Simulation summary

[MACE-MPA-0+D3(BJ) (machine-learned potential)] Al2NP (No. 160), [0001], [1-100] shear strain component = +3.38% (remark: without LO-TO splitting): top zone-centre optical mode = 653 cm-1
[HSE06@PBE] BiSbAs2O10 (No. 2): calculated energy band gap = 2.43 eV
[DFT-PBEsol] monoclinic GaAlO3: ⟨dNN⟩ (Ga site, 6-fold coordination) = 2.001 Å
[DFT-r2SCAN] LaNbO4 (P-4m2) (remark: doubtful): me* = 0.73 m_0
[PBE+D3] AlInSb2 (No. 216): cell volume per atom = 32.8 Å^3/atom
[PET-MAD-S 1.6 (machine-learned potential)] TaNbV3Mn (R3m), +2% biaxial strain in the (0001) plane, other dimensions held: strain energy per atom = 14.58 meV/atom, average in-plane stress (tensile positive) = 7.934 GPa
[DFT-PBE] tetragonal BaFe2As2 (remark: doubtful): calculated density = 6.634 g/cm^3, mean NN distance = 2.547 Å, cell parameter a = 3.972 Å, cell length c = 12.65 Å, ⟨dNN⟩ (Ba site, 20-fold coordination) = 3.656 Å [experiment: a = 3.963 Å]
[HSE06@PBE] K2TaBiO6 (Fm-3m): calculated min. direct gap = 2.454 eV